Crystal	Symmetry	Functional	Formation enthalpy [eV atom⁻¹]
orthorhombic CrCmO$_{3}$	Pnma	r2SCAN+U	-3.07